clean TiN(100) surface, bis(ethylcyclopentadienyl)ruthenium adsorbed on a full inhibitor layer of diethyl disulfide (bound by Et2S2 → 2 C2H5S*; 2.8 per nm²), less one molecule per cell,, 1.78 nm² cell by transition-state theory on rev-vdW-DF2//r²SCAN+rVV10 (remark: not checked against measurements; with estimated vibrations) -> Arrhenius desorption activation energy of the intact molecule at 250 °C 0.57 eV, log10(k_des/s⁻¹) for molecular desorption at 150 °C 11.4, log10(k_des/s⁻¹) for molecular desorption at 250 °C 12.7
amorphous HfO2 film surface with an areal OH density of 6.7/nm², reaction O-[C3H9Si]* + InMe3 → O-InMe2* + [C3H9Si]Me (InMe3 = trimethylindium) at a full inhibitor layer of (dimethylamino)trimethylsilane (bound by SiMe3(NMe2) + H* → SiC3H9* + C2H7N; 2.5 per nm²), 1.19 nm² cell by rev-vdW-DF2//r²SCAN+rVV10 (remark: not checked against measurements; one patch of a glass that a learned potential made) -> reaction energy to the adsorbed products, relative to the separated reactants -0.85 eV, ΔEr for non-interacting reactants going to non-interacting products -0.36 eV
(OH + H)/Si(100)-(2×1) (1 OH and 1 H per dimer, all OH on the same side of the row), reaction O-H* + MoCl5 → O-MoCl4* + HCl at a full inhibitor layer of (dimethylamino)trimethylsilane (bound by SiMe3(NMe2) + H* → SiC3H9* + C2H7N; 3.4 per nm²), less one molecule per cell,, 1.18 nm² cell, gas at 10 Pa by transition-state theory on optB88-vdW//r²SCAN+rVV10 (remark: not checked against measurements; with estimated vibrations) -> Arrhenius activation energy for desorption of the gaseous product at 400 °C 0.22 eV, log10 of the desorption rate constant of the gaseous product in s⁻¹ at 400 °C 12.8
clean (111) facet of Pt, reaction [C4H10O3P]* + Ru(tmm)(CO)3 → [C4H10O3P]Ru(tmm)(CO)2* + CO (Ru(tmm)(CO)3 = tricarbonyl(trimethylenemethane)ruthenium) at a full inhibitor layer of butylphosphonic acid (bound by BuPO3H2 → PC4H10O3* + ½ H2; 4.8 per nm²), less one molecule per cell,, 1.67 nm² cell, gas at 10 Pa by transition-state theory on r²SCAN+rVV10 (remark: not checked against measurements; from a constrained structure, not a true saddle; the reference layer relaxed to a lower form; with estimated vibrations) -> log₁₀ of the Arrhenius prefactor for the surface reaction starting from the adsorbed state, in s⁻¹, at 250 °C 11.8, log10 of the first-order rate constant for reaction of the adsorbed species, in s⁻¹, at 250 °C -6.6
amorphous MoO3 with 4.1 OH per nm² (a model of molybdenum's native oxide), H2O adsorbed on a full inhibitor layer of bis(dimethylamino)dimethylsilane (bound by SiMe2(NMe2)2 + H* → SiC4H12N* + C2H7N; 2.0 per nm²), 1.46 nm² cell by rev-vdW-DF2//r²SCAN+rVV10 (remark: r2SCAN+rVV10 missed its lab check on layers' densities and losses; one patch of a glass that a learned potential made) -> adsorption energy for molecular (undissociated) adsorption, negative if favourable -0.74 eV
clean (0001) facet of Ru, reaction Ta(NtBu)(NMe2)3 → C10H26N4Ta* + H* (by C-H scission; Ta(NtBu)(NMe2)3 = (tert-butylimido)tris(dimethylamido)tantalum) at a full inhibitor layer of butanethiol (bound by BuSH → C4H9S* + ½ H2; 5.7 per nm²), 1.57 nm² cell, gas at 10 Pa by transition-state theory on r²SCAN+rVV10 (remark: not checked against measurements; a surface atom is drawn up, over an unknown barrier; from a constrained structure, not a true saddle; with estimated vibrations) -> Arrhenius activation energy referenced to the adsorbed state at 250 °C 5.19 eV, log₁₀ of the Arrhenius prefactor for the surface reaction starting from the adsorbed state, in s⁻¹, at 250 °C 8.8, log10 of the first-order rate constant for reaction of the adsorbed species, in s⁻¹, at 250 °C -41.2, log10 γ (γ = reaction probability per collision) at 250 °C -54.8
amorphous Si2N2O with 1.7 NH2, 3.4 OH and 3.4 NH per nm², reaction O-H* + Hf(MeCp)2Me(OMe) → O-Hf(MeCp)2Me* + MeOH (Hf(MeCp)2Me(OMe) = methoxo(methyl)bis(methylcyclopentadienyl)hafnium), 1.18 nm² cell by ωB97M-V//r²SCAN+rVV10 (remark: not checked against measurements; its edge-sharing tetrahedra may be unusually reactive; one patch of a glass that a learned potential made; the slab has a lower form) -> reaction energy to the adsorbed products, relative to the separated reactants -0.92 eV, ΔEr for non-interacting reactants going to non-interacting products -0.74 eV, desorption energy of the gaseous by-product 0.18 eV
native cobalt oxide, modelled as wurtzite CoO(0001) with 5.7 bridging OH/nm², MoCl5 adsorbed on a full inhibitor layer of 3-hexyne (bound by hexyne + H* → C6H11*; 2.8 per nm²), less one molecule per cell,, 1.40 nm² cell by transition-state theory on rev-vdW-DF2//r²SCAN+rVV10 (remark: not checked against measurements; this method nearly closes the oxide's gap; with estimated vibrations) -> Arrhenius desorption activation energy of the intact molecule at 400 °C 2.43 eV, log10(k_des/s⁻¹) for molecular desorption at 250 °C -5.7, log10(k_des/s⁻¹) for molecular desorption at 400 °C -0.5, log10(k_des/s⁻¹) for molecular desorption at 550 °C 2.8